First-principles data

We ran TASK on an O vacancy near the interface of monoclinic HfO2(001) on amorphous SiO2 (3.4 Å into the amorphous SiO2 from interface 1, at a site bonded to 2 Si) (remark: one site in one model; shallow levels aren't counted) and found that its most stable charge state for E_F at the valence band maximum of monoclinic HfO₂ is 2 e and its stable q for E_F = CBM of monoclinic HfO₂ is 0.00 e.